[r2SCAN+U] O32TaTi15 (No. 115): N(EF) with SOC = 0.10 per eV per atom
[r²SCAN] C3Hf4N (No. 221): N(EF) with SOC = 0.16 per eV per atom, cohesive energy with SOC = 7.81 eV/atom
[r2SCAN+rVV10] Sb2Se (P-3m1): N(EF) with SOC = 0.04 per eV per atom
[r²SCAN] filled skutterudite Fe4P12Yb: N(EF) with SOC = 0.37 per eV per atom
[r2SCAN+rVV10] Cu2HgSSnTe3 (No. 8): N(EF) with SOC = 0.015 per eV per atom
[r2SCAN+rVV10] Ag2InGaTe4 (I-42m): N(EF) with SOC = 0.003 per eV per atom
[r2SCAN+rVV10] SeTeW (No. 12): N(EF) with SOC = 0.23 per eV per atom
[r²SCAN] Cd3HgO4 (No. 31): N(EF) with SOC = 0.003 per eV per atom
[r2SCAN+rVV10] GaIY (No. 164): N(EF) with SOC = 0.21 per eV per atom
[r²SCAN] TiW7 (No. 229): N(EF) with SOC = 0.34 per eV per atom, cohesive energy with SOC = 7.28 eV/atom
[r²SCAN] thiospinel CuIr2S4 (Fd-3m): N(EF) with SOC = 0.58 per eV per atom, cohesive energy with SOC = 4.56 eV/atom
[r2SCAN+rVV10] BiSbTe (No. 62): N(EF) with SOC = 0.05 per eV per atom